Simulation summary

C8H18N2NiO6 in P2_1 by r2SCAN+rVV10 → average Bader volume per N atom 10.3 Å3, average Bader volume per H atom 4.8 Å3, average Bader volume per Ni atom 9.2 Å3, average Bader volume per C atom 7.1 Å3, average Bader volume per O atom 16.2 Å3